First-principles data

With RPBE against the same mixture relaxed again, we obtain for La$_{4}$InS$_{3}$ (space group Pm-3m) (compare: mixture) a RPBE formation energy with respect to the mixture of competing phases of 101 meV per atom.